Q: What does r2SCAN-D4/SMD//B3LYP-D4 give for the aqueous cleavage of the Si-N bond of SiF3-N(SiH3)2 (a cluster model of silicon nitride) by F⁻ (1 further explicit water, etchant at 1 mol/L, associative path) (remark: this method missed its lab check; with so few waters the barrier may be far off; ωB97M-V's Si-N barriers are far below those from measured etch rates)?
A: The ΔG‡ at 25 °C (maximum rise in G from the reactants or any prior minimum) is 61.7 kJ mol⁻¹ and the log10(k_Eyring/s⁻¹) per bond at 25 °C with 1 mol/L etchant is 2.0.

Q: What does r2SCAN+rVV10 give for the reaction O-SiHMe2* + H2O → O-SiMe2(OH)* + H2 (co-reactant's ligand exchange; following O-H* + SiH2Me2 → O-SiHMe2* + H2; the grafted Si is bonded to one O of the surface) on α-cristobalite SiO2(101) with 4.9 single silanols per nm² (1.63 nm² cell)?
A: The ZPE correction to the activation energy relative to the adsorbed state is -0.08 eV, the zero-point energy correction to the transition-state energy relative to the separated reactants is 0.02 eV, the ZPE(adsorbed pre-reaction complex) − ZPE(separated reactants) is 0.10 eV and the reaction zero-point energy change ΔZPE (infinitely separated reactants to infinitely separated products) is -0.11 eV.

Q: What does LAK on r2SCAN geometries give for a Zn atom (bonded to 4 O; 2.85 Å from the defect) at interstitial H (charge +1; as a hydroxyl; nearest metals In at 2.6 Å, In at 2.6 Å, In at 2.8 Å, Zn at 2.9 Å and Zn at 3.1 Å) in amorphous In-Zn oxide (In:Zn = 1:1) (remark: such values missed their lab check; a learned potential made the glass)?
A: The ⁶⁷Zn quadrupole coupling C_Q (eQV_zz/h) is -15.0 MHz.

Q: What does PBEsol on r2SCAN geometries give for Ni diffusion by exchange with a vacancy in AuAl₂ (#225) (at an Al lattice site with a paired Al vacancy, rich limits bounded by the pure elements or by spontaneously forming vacancies, no competing compounds included) (remark: the same calculation in r2SCAN missed its lab check; an upper bound; diffusion in real samples may be far faster)?
A: The Au-rich activation energy for diffusion via equilibrium vacancies is 1.90 eV and the Al-rich activation energy for diffusion via equilibrium vacancies is 2.57 eV.

Q: What does rev-vdW-DF2 give for Zr(cyclo[C(CH2)CHCHCHCH]) adsorbed on Al-terminated D023-ZrAl3(110)?
A: The shortest adsorbate-to-substrate Zr–Al bond distance is 2.77 Å, the shortest adsorbate-to-substrate C–Al bond distance is 2.40 Å, the maximum Zr–C bond distance in the adsorbate is 2.62 Å and the longest C-C bond length in the adsorbate is 1.45 Å.

Task: estimate the optB88-vdW//rev-vdW-DF2 result for the reaction Ir(hfac)(CO)2* → Ir(hfac)(CO)* + CO* on Ir(211) precovered with 7.7 CO per nm² (1.82 nm² cell, hfac: hexafluoroacetylacetonate) (remark: the same calculation in rev-vdW-DF2 missed its lab check on clean surfaces' barriers; it may split as it lands).
Answer: activation energy from the adsorbed reactant 0.21 eV

Task: estimate the r2SCAN-D4/SMD//B3LYP-D4 result for the aqueous cleavage of the Ge-Ge bond of GeH(GeH₃)₂-GeH₃ (a cluster model of germanium) by acid hydrolysis with H₃O⁺ (with 3 extra explicit water molecules and 1 M etchant, via a direct route with no adduct, other than the lowest route identified) (remark: this method missed its lab check; ωB97M-V's barriers for Ge and SiGe are far above those from measured etch rates).
Answer: ΔG‡ at 25 °C (maximum rise in G from the reactants or any prior minimum) 186.5 kJ mol⁻¹

Q: What does HISS give for Ga on Hf's site near the interface of amorphous HfO2 on amorphous In3GaZn2O8 (0.7 Å into the amorphous HfO2 from interface 2, at a site bonded to 8 O) (remark: one site in one model; the same calculation in HSE06 missed its lab check)?
A: The 0/-1 trap level above the valence band edge of amorphous In₃GaZn₂O₈ is 1.56 eV.

Task: estimate the PBEsol + dilute-defect thermodynamics result for one excess Ti atom in TiSi (#62) (in a Si site, the original Si pushed off it) (remark: not checked against measurements; it's magnetic in only some functionals).
Answer: effective E_f of the defect in stoichiometric material at low T 5.82 eV

Q: What does LAK on r2SCAN geometries give for an O atom (bonded to 1 In, 2 Ga and 1 Zn; 3.71 Å from the defect) at interstitial H (charge +1; as a hydroxyl; nearest metals Ga at 2.5 Å, Ga at 2.5 Å, Zn at 2.6 Å, In at 2.7 Å and In at 2.7 Å) in amorphous InGaZnO_x (In/Ga/Zn molar ratio 2/1/2) (remark: such values missed their lab check; a learned potential made the glass; includes a lasting rearrangement of the glass)?
A: The ¹⁷O quadrupole coupling C_Q (eQV_zz/h) is -1.86 MHz.

Task: estimate the LAK on r2SCAN geometries result for an H atom (of a hydroxyl; nearest O at 0.988 and 1.79 Å; its O has Zn at 1.99 Å (which has 5 O), In at 2.25 Å (6 O), In at 2.33 Å (5 O)) at interstitial H (charge +1; as a hydroxyl; nearest metals Zn at 2.5 Å, In at 2.8 Å, In at 2.9 Å, In at 2.9 Å and In at 3.0 Å) in amorphous InGaZnO_x (In/Ga/Zn molar ratio 10/1/1) (remark: such values missed their lab check, which had only other elements; a learned potential made the glass).
Answer: ²H NMR quadrupolar coupling parameter C_Q 0.223 MHz and asymmetry parameter η of the electric field gradient tensor 0.04

Q: What does HSE06 hybrid DFT give for H_i in a supercell of m-HfO₂(010) between TiN(001) electrode slabs with an added 3.7 O per nm² (in m-HfO₂, 5.6 Å from the electrode surface plane at interface 1, areal density 9.4×10¹³ cm⁻²) (remark: one site in one model; includes a wider rearrangement of the stack; only one void was searched; not checked against measurements)?
A: The ΔE_f at the gate-electrode Fermi level, H₂ molecules as reference is 0.93 eV.

Task: estimate the DFT-LDA result for monoclinic P21/c Hf₀.₅Zr₀.₅O₂ doped with 12.5% Ti on the cation sites (polar-phase (001) in-plane lattice, ε_∥ = 0%, this phase in its lowest-energy epitaxial orientation, single quasirandom Hf₁₄Zr₁₄Ti₄O₆₄ supercell) (remark: not checked against measurements).
Answer: total energy difference with respect to the Pca2_1 ferroelectric film -46.2 meV per formula unit

Task: estimate the G0W0@ωB97X-D3(BJ)//ωB97X-D3(BJ) result for gaseous SnMe3(acac) (name: (acetylacetonato)trimethyltin) (remark: not checked against measurements).
Answer: BE of occupied level 14 (levels counted from the highest, degeneracies grouped) 14.8 eV, BE of occupied level 15 (levels counted from the highest, degeneracies grouped) 15.3 eV, BE of occupied level 16 (levels counted from the highest, degeneracies grouped) 16.1 eV, BE of occupied level 17 (levels counted from the highest, degeneracies grouped) 16.2 eV, BE of occupied level 18 (levels counted from the highest, degeneracies grouped) 18.0 eV and BE of occupied level 19 (levels counted from the highest, degeneracies grouped) 19.2 eV

Task: estimate the RPBE on r2SCAN geometries result for the recoil ejection of O from the surface of fluorinated wurtzite ZnO(0001), with 5.6 bridging F per nm² (O bonded to 4 Zn atoms of the slab and 1.69 Å lower than the highest atom, initial velocity along the outward normal, 1.08 nm² supercell, T = 0 K) (remark: not checked against measurements).
Answer: energy required to fully detach neutral O without re-optimisation of any atomic positions 6.04 eV

Q: What does DD-r2SCAN give for N on O's site next to N on O's site in monoclinic ZrO2 (P21/c) (in its lowest form at each charge) (remark: the supercell may bias an open shell's anisotropy; not checked against measurements)?
A: The P_min (q = +3, E_F at VBM), lowest principal value of the elastic dipole tensor P_ij (P > 0 for expansion) is -0.7 eV, the intermediate principal component of the defect elastic dipole in charge state +3, Fermi energy at the valence-band maximum, positive for a defect that expands the host is 8.1 eV and the largest eigenvalue of the defect force-dipole tensor at charge +3, with the Fermi level at the valence band edge (positive when the defect expands the lattice) is 8.5 eV.

Task: estimate the r2SCAN meta-GGA result for an O atom (bonded to 1 In and 3 Zn; 3.80 Å from the defect) at interstitial H (charge +1; as a hydroxyl; nearest metals Zn at 2.4 Å, Zn at 2.5 Å, In at 2.7 Å, In at 2.7 Å and Zn at 3.0 Å) in In-Zn-O in the amorphous phase (In:Zn at. ratio 1:2) (remark: such values missed their lab check; a learned potential made the glass; the sign means little, as η is near 1).
Answer: ¹⁷O quadrupole coupling C_Q (eQV_zz/h) 2.87 MHz and asymmetry parameter η of the electric field gradient tensor 0.94

Task: estimate the LAK on r2SCAN geometries result for an O atom (bonded to 3 Ga; 2.48 Å from the defect) at an O vacancy holding one H (charge -1; as H on metal; the missing O was bonded to 2 In and 2 Ga; nearest metals In at 1.6 Å, In at 2.1 Å, Ga at 2.2 Å, Ga at 2.3 Å and Zn at 3.4 Å) in amorphous InGaZnO_x (In/Ga/Zn molar ratio 2/3/1) (remark: such values missed their lab check; a learned potential made the glass; metals trap two of the electrons, and in HSE06 such forms are almost never as stable as charge +1).
Answer: ¹⁷O quadrupole coupling C_Q (eQV_zz/h) 4.38 MHz

Q: What does HSE06 on r2SCAN+rVV10 geometries give for Mg:Hf₀.₅Zr₀.₅O₂ in the antipolar Pbca phase, 6.25 cation% Mg, with compensating V_O on 3.12% of O sites (polar-phase (111) in-plane lattice, ε_∥ = 0%, this phase in its lowest-energy epitaxial orientation, single quasirandom Hf₁₅Zr₁₅Mg₂O₆₂ supercell) (remark: not checked against measurements)?
A: The top of the occupied states relative to that of the polar orthorhombic Pca2_1 film, anion-aligned is -0.05 eV and the CBO with respect to the polar Pca21 film, aligned at the anions is -0.06 eV.

Task: estimate the HSE06 hybrid DFT result for a substitutional N impurity at the O site adjacent to a substitutional N impurity at the O site in InGaZnO₄ (#10) (Ga and Zn ordered in rows, charge +2, spin 1, on the O site with 2 Ga and 2 Zn at a mean 1.99 Å and the O site with 3 In and 1 Zn at a mean 2.12 Å, about C1 symmetry, nucleus: N with 1 N at 1.29 Å, 1 Zn at 2.01 Å and 1 In at 2.22 Å, part of the defect and with the most spin) (remark: the ground state is unsure).
Answer: spin-up minus spin-down p occupation in the atom's PAW sphere 0.638 electrons

Q: What does HSE06 hybrid DFT give for a substitutional Ca impurity at the Hf site adjacent to a substitutional N impurity at the O site in monoclinic HfO₂ (charge +2, spin 1/2, on the O site with 3 Hf at a mean 2.08 Å, about C1 symmetry, nucleus: Hf with 7 O at 2.05 to 2.22 Å and 1 N at 2.60 Å, 2.6 Å from the atom with the most spin)?
A: The local spin population from Voronoi analysis is 0.012 electrons and the integrated d spin density inside the atomic PAW sphere is 0.009 electrons.

Q: What does transition-state theory on rev-vdW-DF2 on r2SCAN+rVV10 geometries give for one Se atom on free-standing graphene with a divacancy rebuilt as three pentagons and three heptagons (remark: not checked against measurements; bonds of the sheet break open; the atom probably desorbs more easily than it passes; rough, by a factor of ten or more; no tunnelling)?
A: The log10 of the rate constant in s⁻¹ for crossing the barrier through the sheet from the landing site at 25 °C is -69.9 and the log10 of the rate constant in s⁻¹ for crossing the barrier through the sheet from the landing site at 400 °C is -24.6.

Task: estimate the HSE06 on r2SCAN geometries result for an O atom (bonded to 2 In and 2 Zn; 2.81 Å from the defect) at an O vacancy holding one H (charge -1; as H on metal; the missing O was bonded to 2 In and 2 Zn; nearest metals Zn at 1.8 Å, In at 1.9 Å, In at 1.9 Å, Zn at 2.5 Å and Zn at 3.1 Å) in amorphous In-Ga-Zn oxide (In:Ga:Zn = 5:1:6) (remark: such values missed their lab check; a learned potential made the glass; the structure isn't a minimum in HSE06; metals trap two of the electrons, and in HSE06 such forms are almost never as stable as charge +1).
Answer: ¹⁷O quadrupole coupling C_Q (eQV_zz/h) 1.86 MHz

Q: What does r2SCAN molecular dynamics give for the Al recoil in AlSb (#216) (E_PKA = 20.6 eV, one run, T = 0 K, 144 atoms, CN = 4 (Sb), initial velocity along [-1 0.15 0.55], 46° off the PKA→bonded neighbor vector, impact parameter b = 1.2 Å to Sb 5.0 Å ahead)?
A: The instantaneous KE of the primary recoil (t = 3.72 fs) is 19.85 eV, the instantaneous KE of the primary recoil (t = 5.62 fs) is 19.00 eV, the instantaneous KE of the primary recoil (t = 7.56 fs) is 17.93 eV, the instantaneous KE of the primary recoil (t = 10.59 fs) is 16.37 eV, the instantaneous KE of the primary recoil (t = 15.88 fs) is 15.54 eV and the instantaneous KE of the primary recoil (t = 24.41 fs) is 14.84 eV.